Computed values

Ba₄Sb₂Se (space group I4̄2d) / r2SCAN+rVV10 / magnetic moment 0.00 μB per atom
ZnGa2S4 (space group Imma) / r2SCAN / magnetic moment 0.00 μB per atom
ScFeGe (space group Pnnm) / r2SCAN / magnetic moment 0.00 μB per atom
BiVSiO₆ (space group P2₁/c) / r2SCAN+rVV10 / formation energy -2.35 eV atom⁻¹
Rh₄PtZn₄Ge (space group R3̄m) / r2SCAN / theoretical density 11.60 g/cc / energy relative to competing phases -1 meV per atom / cohesive energy 4.30 eV atom⁻¹ / total DOS at the Fermi energy 0.26 per eV per atom
BiAl(BO₃)₂ (space group C2) / r2SCAN / magnetic moment 0.00 μB per atom
Sn₂BiF (space group P3m1) / r2SCAN+rVV10 / theoretical density 6.54 g/cc / energy relative to competing phases 207 meV per atom / cohesive energy 3.30 eV atom⁻¹ / total DOS at the Fermi energy 0.04 per eV per atom
Sr₃Ti₂VN₆ (space group Pmmn) / PBEsol / magnetic moment 0.00 μB per atom
Cu3WO5 (space group Pmma) / r2SCAN+U / V/N 13.3 Å³ per atom
Re₂RuZn₂P₃ (space group P2₁/m) / r2SCAN+rVV10 / theoretical density 9.83 g/cc / energy relative to competing phases 394 meV per atom / cohesive energy 4.59 eV atom⁻¹ / total DOS at the Fermi energy 0.40 per eV per atom
Nb₄Si (space group P4/nbm) / r2SCAN / theoretical density 7.72 g/cc / energy relative to competing phases 87 meV per atom / cohesive energy 6.39 eV atom⁻¹ / total DOS at the Fermi energy 0.75 per eV per atom; vs experimental value: Nb4Si (phase not stated): density = 8.01 g/cm³ (pycnometric)
Sc4B3Bi (space group Cm) / r2SCAN / theoretical density 5.12 g/cc / energy relative to competing phases 142 meV per atom / cohesive energy 5.23 eV atom⁻¹ / total DOS at the Fermi energy 0.51 per eV per atom
CaPtOF₂ (space group P2₁/c) / r2SCAN / V/N 13.3 Å³ per atom
double perovskite Sr₂InSbO₆ / r2SCAN / theoretical density 6.30 g/cc / cohesive energy 4.98 eV atom⁻¹; vs experimental value: Sr2InSbO6 (cubic, Fm-3m): density = 6.34 g/cm³
AgTiNS (space group Pmmn) / r2SCANh / computed Eg 1.19 eV
Zr₂TiO₆ (space group C2/c) / r2SCAN / theoretical density 4.51 g/cc / energy relative to competing phases 54 meV per atom / cohesive energy 7.23 eV atom⁻¹
Ge₂VN₄ (space group P6₃/mmc) / r2SCAN / incompressibility 96 GPa
C₅N₄ (space group R3c) / r2SCAN+rVV10 / theoretical density 1.55 g/cc / energy relative to competing phases 760 meV per atom / cohesive energy 5.68 eV atom⁻¹
Y₅Si₂ (space group P1) / r2SCAN (remark: the magnetic order is undecided) / magnetic moment 0.07 μB per atom
Mg₅Si (space group P6̄2m) / r2SCAN / V/N 20.7 Å³ per atom
Sn5Te4 (space group R-3m) / r2SCAN+rVV10 / theoretical density 5.90 g/cc / energy relative to competing phases 85 meV per atom / cohesive energy 3.21 eV atom⁻¹ / total DOS at the Fermi energy 0.04 per eV per atom
Fe₂Ir₃ (space group R3̄m) / r2SCAN / G-modulus 142 GPa / modulus of elasticity in tension 362 GPa
ZrCo3 (space group R-3m), (10-11) surface / r2SCAN / γ_surf 2.27 J/m2
BaPtCd (space group F4̄3m) / r2SCAN+rVV10 / theoretical density 8.26 g/cc / energy relative to competing phases 196 meV per atom / cohesive energy 3.72 eV atom⁻¹ / total DOS at the Fermi energy 0.46 per eV per atom